Calculated properties

[r2SCAN+rVV10] bare GaAs (001) face with the α variant of the centered 4×4 reconstruction, reaction GaCl3(g) → GaCl2* + Cl* (dissociative adsorption; GaCl2 goes to the As atom and Cl to the Ga atom) at the two atoms of one dimer (bare Ga and bare As), the block's central dimer, A_cell = 1.28 nm² (remark: this method missed its lab check on barriers): Ea (relative to the adsorbed state) = 0.41 eV, ΔETS with reactants at infinite separation as reference = -1.01 eV, activation energy of the reverse reaction = 0.08 eV